Simulation summary

crystal & case & method & remark & result \\
\hline
low-density amorphous InGaZnO4 (5.53 g/cm³) & O atom (bonded to 3 In and 1 Zn; 2.64 Å from the defect) at interstitial H (charge -1; as H on metal; nearest metals Ga at 1.6 Å, Zn at 2.0 Å, Ga at 2.6 Å, Zn at 3.1 Å and In at 3.2 Å) & r²SCAN & such values missed their lab check; a learned potential made the glass; usually not the lowest form at this charge & C_Q (e²qQ/h) of ¹⁷O 2.58 MHz; asymmetry parameter η of the electric field gradient tensor 0.36 \\
amorphous In-Ga-Zn oxide (In:Ga:Zn = 5:1:6) & O atom (bonded to 2 In and 2 Zn; 3.49 Å from the defect) at an O vacancy (charge +2; the missing O was bonded to 3 In; nearest metals In at 2.3 Å, In at 2.5 Å, In at 3.0 Å, In at 3.2 Å and In at 3.3 Å) & HSE06 on r2SCAN geometries & such values missed their lab check; a learned potential made the glass; includes a lasting rearrangement of the glass & C_Q (e²qQ/h) of ¹⁷O -1.78 MHz \\
amorphous In-Ga mixed oxide with a molar In-to-Ga ratio of 1:1 & O atom (bonded to 1 In and 2 Ga; to 2 In and 2 Ga without the defect; 2.76 Å from the defect) at an O vacancy holding one H (charge -1; as H on metal; the missing O was bonded to 2 In and 1 Ga; nearest metals Ga at 1.7 Å, In at 2.3 Å, In at 2.4 Å, Ga at 3.1 Å and In at 3.2 Å) & HSE06 on r2SCAN geometries & such values missed their lab check; a learned potential made the glass; metals trap two of the electrons, and in HSE06 such forms are almost never as stable as charge +1 & C_Q (e²qQ/h) of ¹⁷O 5.29 MHz \\
amorphous In-Ga oxide (In:Ga = 2:1) & O atom (neighbours Ga at 1.81 Å (which has 4 O), In at 2.13 Å (5 O), In at 2.15 Å (7 O); 2.25 Å from the defect) at an O vacancy (charge +2; the missing O was bonded to 2 In and 2 Ga; nearest metals Ga at 2.2 Å, In at 2.6 Å, In at 2.7 Å, Ga at 2.7 Å and Ga at 3.4 Å) & r²SCAN & such values missed their lab check; a learned potential made the glass & C_Q (e²qQ/h) of ¹⁷O 5.49 MHz; asymmetry parameter η of the electric field gradient tensor 0.37 \\
amorphous Ga2O3 & O atom (bonded to 3 Ga; 3.97 Å from the defect) at interstitial H (charge +1; as a hydroxyl; nearest metals Ga at 2.5 Å, Ga at 2.6 Å, Ga at 2.6 Å, Ga at 3.2 Å and Ga at 3.3 Å) & LAK on r2SCAN geometries & such values missed their lab check; a learned potential made the glass & C_Q (e²qQ/h) of ¹⁷O 5.50 MHz \\
amorphous indium gallium zinc oxide with an atomic ratio of In:Ga:Zn = 4:2:3 & O atom (bonded to 3 In; 3.61 Å from the defect) at interstitial H (charge -1; as H on metal; nearest metals In at 1.9 Å, In at 2.1 Å, In at 3.0 Å, Zn at 3.3 Å and Ga at 3.6 Å) & HSE06 on r2SCAN geometries & such values missed their lab check; a learned potential made the glass; usually not the lowest form at this charge & C_Q (e²qQ/h) of ¹⁷O 6.12 MHz \\
amorphous indium gallium zinc oxide with an atomic ratio of In:Ga:Zn = 2:1:1 & O atom (bonded to 1 In and 3 Zn; 2.82 Å from the defect) at an O vacancy holding two H (charge 0; as two H on metals; the missing O was bonded to 1 In, 1 Ga and 1 Zn; nearest metals Zn at 1.5 Å, Ga at 2.0 Å, In at 2.2 Å, Ga at 2.8 Å and Zn at 3.7 Å) & LAK on r2SCAN geometries & such values missed their lab check; a learned potential made the glass & C_Q (e²qQ/h) of ¹⁷O -2.17 MHz \\
amorphous In-Ga-Zn oxide (In:Ga:Zn = 5:1:3) & O atom (bonded to 3 In and 1 Zn at 1.96 to 2.28 Å), defect-free, quenched sample 2 & LAK on r2SCAN geometries & such values missed their lab check; a learned potential made the glass & C_Q (e²qQ/h) of ¹⁷O -1.34 MHz \\
amorphous indium gallium zinc oxide with an atomic ratio of In:Ga:Zn = 1:3:6 & O atom (bonded to 1 In, 1 Ga and 2 Zn; 3.56 Å from the defect) at an O vacancy (charge +2; the missing O was bonded to 2 Ga and 1 Zn; nearest metals Ga at 1.8 Å, Zn at 2.0 Å, Ga at 2.7 Å, Zn at 3.0 Å and Zn at 3.5 Å) & HSE06 on r2SCAN geometries & such values missed their lab check; a learned potential made the glass; includes a lasting rearrangement of the glass & C_Q (e²qQ/h) of ¹⁷O 2.64 MHz \\
amorphous indium gallium zinc oxide with an atomic ratio of In:Ga:Zn = 2:1:2 & O atom (bonded to 4 In at 2.11 to 2.46 Å), defect-free, quenched sample 2 & r2SCAN with semicore states & such values missed their lab check; a learned potential made the glass & C_Q (e²qQ/h) of ¹⁷O -2.45 MHz \\
amorphous indium gallium zinc oxide with an atomic ratio of In:Ga:Zn = 3:1:1 & O atom (bonded to 4 In; 2.82 Å from the defect) at an O vacancy (charge 0; the missing O was bonded to 3 In; nearest metals In at 1.9 Å, In at 1.9 Å, In at 2.0 Å, Ga at 3.5 Å and In at 3.8 Å) & HSE06 on r2SCAN geometries & such values missed their lab check; a learned potential made the glass & C_Q (e²qQ/h) of ¹⁷O -3.18 MHz \\
amorphous indium gallium zinc oxide with an atomic ratio of In:Ga:Zn = 1:1:2 & O atom (bonded to 1 Ga and 2 Zn; 1.86 Å from the defect) at an O vacancy holding two H (charge +2; as one H on metal and a hydroxyl; the missing O was bonded to 2 In and 2 Zn; nearest metals Zn at 1.8 Å, In at 2.1 Å, In at 2.4 Å, Zn at 3.0 Å and Ga at 3.4 Å) & HSE06 on r2SCAN geometries & such values missed their lab check; a learned potential made the glass & C_Q (e²qQ/h) of ¹⁷O 5.60 MHz \\
amorphous indium gallium zinc oxide with an atomic ratio of In:Ga:Zn = 1:3:2 & O atom (neighbours Zn at 1.90 Å (which has 3 O), Ga at 2.02 Å (5 O), Ga at 2.13 Å (5 O), In at 2.19 Å (6 O); 3.63 Å from the defect) at interstitial H (charge -1; as H on metal; nearest metals Ga at 1.6 Å, Ga at 2.4 Å, Zn at 2.4 Å, Ga at 2.8 Å and Zn at 2.9 Å) & r²SCAN & such values missed their lab check; a learned potential made the glass; usually not the lowest form at this charge; includes a lasting rearrangement of the glass; the sign means little, as η is near 1 & C_Q (e²qQ/h) of ¹⁷O -1.78 MHz; asymmetry parameter η of the electric field gradient tensor 0.90 \\
amorphous In-Ga oxide (In:Ga = 1:5) & O atom (bonded to 3 Ga; 2.58 Å from the defect) at an O vacancy (charge +2; the missing O was bonded to 3 Ga; nearest metals Ga at 2.0 Å, Ga at 2.1 Å, Ga at 2.5 Å, In at 3.0 Å and Ga at 3.3 Å) & LAK on r2SCAN geometries & such values missed their lab check; a learned potential made the glass & C_Q (e²qQ/h) of ¹⁷O 6.74 MHz \\
amorphous Ga-Zn mixed oxide with a molar Ga-to-Zn ratio of 5:1 & O atom (neighbours Ga at 1.80 Å (which has 4 O), Ga at 1.82 Å (5 O), Ga at 2.26 Å (5 O); 2.73 Å from the defect) at interstitial H (charge -1; as H on metal; nearest metals Ga at 1.7 Å, Ga at 2.0 Å, Ga at 2.2 Å, Ga at 2.7 Å and Ga at 2.9 Å) & HSE06 on r2SCAN geometries & such values missed their lab check; a learned potential made the glass; usually not the lowest form at this charge & C_Q (e²qQ/h) of ¹⁷O 5.89 MHz; asymmetry parameter η of the electric field gradient tensor 0.42 \\
amorphous indium gallium zinc oxide with an atomic ratio of In:Ga:Zn = 3:1:2 & O atom (bonded to 2 Ga and 1 Zn at 1.80 to 1.98 Å), defect-free, quenched sample 1 & r2SCAN with semicore states & such values missed their lab check; a learned potential made the glass & C_Q (e²qQ/h) of ¹⁷O -4.98 MHz \\
amorphous indium gallium zinc oxide with an atomic ratio of In:Ga:Zn = 1:2:1 & O atom (bonded to 3 Ga; 3.58 Å from the defect) at interstitial H (charge +1; as a hydroxyl; nearest metals Ga at 2.4 Å, Ga at 2.4 Å, Zn at 2.4 Å, Ga at 2.7 Å and Zn at 2.9 Å) & r²SCAN & such values missed their lab check; a learned potential made the glass & C_Q (e²qQ/h) of ¹⁷O 5.72 MHz; asymmetry parameter η of the electric field gradient tensor 0.40 \\
amorphous Ga-Zn mixed oxide with a molar Ga-to-Zn ratio of 1:2 & O atom (bonded to 2 Ga and 1 Zn; 3.05 Å from the defect) at an O vacancy (charge 0; the missing O was bonded to 1 Ga and 3 Zn; nearest metals Zn at 1.5 Å, Ga at 1.7 Å, Zn at 2.0 Å, Zn at 3.1 Å and Zn at 3.2 Å) & r²SCAN & such values missed their lab check; a learned potential made the glass & C_Q (e²qQ/h) of ¹⁷O 3.95 MHz; asymmetry parameter η of the electric field gradient tensor 0.76 \\
amorphous indium gallium zinc oxide with an atomic ratio of In:Ga:Zn = 2:1:3 & O atom (bonded to 2 In, 1 Ga and 1 Zn; 2.63 Å from the defect) at interstitial H (charge -1; as H on metal; nearest metals Zn at 1.6 Å, Zn at 1.9 Å, Zn at 2.8 Å, Zn at 3.0 Å and In at 3.1 Å) & LAK on r2SCAN geometries & such values missed their lab check; a learned potential made the glass; the structure isn't a minimum in HSE06; usually not the lowest form at this charge & C_Q (e²qQ/h) of ¹⁷O 2.91 MHz \\
amorphous indium gallium zinc oxide with an atomic ratio of In:Ga:Zn = 4:1:1 & O atom (bonded to 3 In and 1 Ga; 3.22 Å from the defect) at interstitial H (charge -1; as a hydroxyl; nearest metals Ga at 2.5 Å, Zn at 2.7 Å, In at 2.7 Å, Zn at 3.1 Å and In at 3.2 Å) & LAK on r2SCAN geometries & such values missed their lab check; a learned potential made the glass; it may ionize in a larger cell; metals trap two of the electrons, and in HSE06 such forms are almost never as stable as charge +1 & C_Q (e²qQ/h) of ¹⁷O -2.54 MHz \\
amorphous indium gallium zinc oxide with an atomic ratio of In:Ga:Zn = 2:2:1 & O atom (bonded to 2 In and 1 Ga at 1.82 to 2.11 Å), defect-free, quenched sample 4 & HSE06 on r2SCAN geometries & such values missed their lab check; a learned potential made the glass & C_Q (e²qQ/h) of ¹⁷O 4.65 MHz \\
amorphous indium gallium zinc oxide with an atomic ratio of In:Ga:Zn = 1:1:4 & O atom (bonded to 1 In and 3 Zn; 2.84 Å from the defect) at an O vacancy (charge +2; the missing O was bonded to 2 In and 2 Zn; nearest metals Zn at 2.4 Å, In at 2.4 Å, In at 2.4 Å, Zn at 2.9 Å and Zn at 3.4 Å) & HSE06 on r2SCAN geometries & such values missed their lab check; a learned potential made the glass; the sign means little, as η is near 1 & C_Q (e²qQ/h) of ¹⁷O 3.38 MHz \\
amorphous In2O3 & O atom (bonded to 4 In; 3.11 Å from the defect) at an O vacancy (charge +2; the missing O was bonded to 3 In; nearest metals In at 2.1 Å, In at 2.1 Å, In at 2.3 Å, In at 3.5 Å and In at 3.6 Å) & LAK on r2SCAN geometries & such values missed their lab check; a learned potential made the glass; includes a lasting rearrangement of the glass; the sign means little, as η is near 1 & C_Q (e²qQ/h) of ¹⁷O -1.69 MHz \\
amorphous In-Zn mixed oxide with a molar In-to-Zn ratio of 1:3 & O atom (of a hydroxyl; neighbours Zn at 1.97 Å (which has 4 O), Zn at 1.99 Å (5 O), Zn at 2.02 Å (3 O); H at 1.014 Å; 1.01 Å from the defect) at interstitial H (charge -1; as a hydroxyl; nearest metals Zn at 2.2 Å, Zn at 2.3 Å, Zn at 2.4 Å, Zn at 2.6 Å and In at 2.8 Å) & HSE06 on r2SCAN geometries & such values missed their lab check; a learned potential made the glass; it may ionize in a larger cell; metals trap two of the electrons, and in HSE06 such forms are almost never as stable as charge +1 & C_Q (e²qQ/h) of ¹⁷O -3.19 MHz; asymmetry parameter η of the electric field gradient tensor 0.66 \\